Simulation summary

SevenNet-l3i5 (machine-learned potential) predicts that a neutral vacant selenium site (site 6 of 7) in W4Se7Te (space group P3m1) (36-atom cell, from the pure elements) (remark: doubtful: it includes the strain energy of another functional's geometry) has an E_f of 2.46 eV.
LAK predicts that GeSiO4 (space group C2) (remark: doubtful: it includes the strain energy of another functional's geometry) has a formation enthalpy of -2.41 eV/atom.
Stillinger-Weber (force field) predicts that Hg3Zn3Te2SSe3 (space group P31m) has an average volume per atom of 26.5 A^3/atom.
PBE+rVV10L gives PdSe2 (space group Pa-3) (remark: doubtful: it includes the strain energy of another functional's geometry) a formation enthalpy of -0.27 eV/atom.
r2SCAN+rVV10 gives ZrMoTe4 (space group P21/m) an a of 6.549 Å, a b lattice parameter of 3.702 Å and a lattice parameter c of 14.03 Å.
MACE-MPA-0 (machine-learned potential) predicts that Hf2SnGeO8 (space group Immm) has a modulus of rigidity (Hill average) of 93.56 GPa, a polycrystalline Young's modulus (Hill) of 240.1 GPa, a largest normal-mode wavenumber at the simulation cell's Brillouin-zone center of 751.1 cm-1, an alloy formation enthalpy from the Cmmm parent compounds HfGeO4 and HfSnO4 of 7.022 meV atom⁻¹, a Poisson's ratio (Hill) of 0.283 and a polycrystalline P-wave velocity of 6.283 km s⁻¹.
In the lab, SiO2 (amorphous) shows a mean surface energy of 0.26 J/m² (296 K, total surface energy (enthalpy), heat of solution). SevenNet-l3i5 (machine-learned potential) gives the (001) surface of stishovite (SiO2) (space group P42/mnm) (9.4 Å film) a surface energy σ of 2.53 J m-2.
GGA-PBEsol gives CuAu-type InGaP2 an a of 3.989 Å and a lattice parameter c of 5.693 Å.
GGA-PBE gives Fe3PtNi2(100) (space group Cmmm) (7.3 Å film) a surface energy σ of 2.26 J m-2.
r²SCAN predicts that Ge(001) (space group P4_32_12) (8.9 Å film, hydrogen-capped) (remark: doubtful: it includes the strain energy of another functional's geometry) has a surface energy γ relative to the bulk crystal and gas-phase H2 of 0.398 J m-2.
GGA-PBEsol gives W2MoSi6 (space group C222) a formation enthalpy of -0.45 eV/atom.
PBE+D3(BJ) predicts that In4TeSe2S (space group Pm) has an average volume per atom of 30.1 A^3/atom.
GGA-PBE predicts that AgSbTe2(11-20) (space group R-3m) (6.5 Å film) has an average distance from each atom to its closest neighbor of 2.922 Å, a vertical distance between the film's topmost and bottommost nuclei of 4.258 Å and a shortest nearest-neighbor distance of 2.894 Å.
GGA-PBEsol predicts that a chlorine dopant on an oxygen site (next to 3 Al and 1 Ga) in monoclinic GaAlO3 (space group C2/m) (16.7% Cl) (remark: doubtful: the k-mesh, or the interpolation on it, may be too coarse) has a total magnetization of the cell of 0.111 μB and a largest single-site spin moment (m_max) of 0.037 μB.
GGA-PBE gives a lead dopant on a hafnium site (site 1 of 4) in Hf4ZrNbN6 (space group P3m1) (25% Pb) an electronic density of states near the Fermi level (within about 0.4 eV) of 0.292 states/eV per atom.
DFT-LDA predicts that TiTaAl4 (space group Amm2) has an a of 3.932 Å, a b lattice parameter of 3.866 Å, a lattice parameter c of 12.06 Å, a density of 6.100 g cm⁻³, an average distance from each atom to its closest neighbor of 2.684 Å and a shortest nearest-neighbor distance of 2.672 Å.
BLYP predicts that Ti substituting for Sb in a sheet of BiSbTe3 (1 in 4) (remark: doubtful: it includes the strain energy of another functional's geometry) has a substitution energy of -1.05 eV.
In the lab, BaSe (cubic, Fm-3m) shows an ionisation energy of 4.7 eV (298 K, photoelectric threshold). GGA-PBEsol predicts that rocksalt BaSe(110) (13.9 Å film) has an ionization potential (IP) of 3.91 eV.
Experiment gives bulk ZnS (4H, P63mc) a band gap of 3.85 eV. HSE06@PBE predicts that the (10-10) surface of 4H-ZnS (space group P63mc) (10.0 Å film) has a calculated band gap of 3.04 eV.
r²SCAN predicts that a neutral Al vacancy in LiPtAl2 (space group Fm-3m) (32-atom cell) has a mean radial displacement of the defect's first coordination shell (positive outward) of -0.242 Å and a max. displacement of host atoms of 0.572 Å.
TPSS gives a neutral vacant indium site (next to 6 Te) in In2GaTe2Se (space group P3m1) (24-atom cell, from the pure elements) (remark: doubtful: it includes the strain energy of another functional's geometry) an E_f of 0.06 eV.
MS2 gives a neutral vacant titanium site (site 1 of 2) in BaSr2Ti3O9 (space group P-3m1) (30-atom cell, from the pure elements) (remark: doubtful: it includes the strain energy of another functional's geometry) an E_f of 14.71 eV.
GGA-PBEsol gives Zr2CN (space group R-3m) an average volume per atom of 12.3 A^3/atom.
r²SCAN predicts that NiPtGeSi(100) (space group Pmn2_1) (7.1 Å film) has an electron work function of 4.85 eV.
Experimentally, undoped Al2O3 (θ, C2/m) has a band gap of 7.4 eV. PBE0@PBE predicts that a neutral vacant oxygen site (site 1 of 3) in theta-Al2O3 (30-atom cell) has a calculated maximum gap around the Fermi energy of 4.953 eV and a calculated electronic gap between occupied and empty levels of 4.953 eV.
GFN1-xTB (tight binding) predicts that Ga6AlInP8 (space group Pm) has an average volume per atom of 22.6 A^3/atom.
optB88-vdW gives P substituting for C (site 3 of 3) in Hf6C5 (space group C2/m) (1 in 15) an electronic density of states near the Fermi level (within about 0.4 eV) of 0.253 states/eV per atom.
r2SCAN+rVV10 predicts that a bismuth dopant on a tungsten site in WMoS3Se (space group P3m1) (1 in 4) (remark: doubtful: it includes the strain energy of another functional's geometry) has a substitution energy of 5.94 eV.
PET-MAD-S 1.6 (machine-learned potential) gives NbSiC2(10-10) (space group P6_3mc) (13.7 Å film) a surface energy σ of 1.70 J m-2.
GGA-PBEsol predicts that AlGa3N4 (space group Cm) has a hole effective mass (harmonic mean over directions) of 0.530 mₑ.
GGA-PBEsol gives RuCo2IrSi8 (space group Cmmm) an average nearest-neighbor distance around Ir (CN = 8) of 2.467 Å.
PBE+U gives the (010) surface of Mg2Zn3Te5 (space group R3m) (6.6 Å film) (remark: doubtful: it includes the strain energy of another functional's geometry) a surface energy σ of 0.27 J m-2.